First-principles data

## bare Co(0001) surface, surface Co atom (bonded to 9 Co, and to B and Cl of the adsorbate; 0.1 Å above the adsorbate-free surface's top heavy atom; one of 3 alike) beside the adsorbed product of the step BCl3 → BCl2* + Cl*, coverage 1.19 per nm²
r2SCAN ΔSCF on r2SCAN+rVV10 geometries results
remark: its lab check passed, but had no case like this; its calibration, in a metal, may not carry over; the product may have lower forms; about the mean of a spin-split line
core-level Co 2p3/2 binding energy (from the Fermi level, calibrated to one measured line): 778.39 eV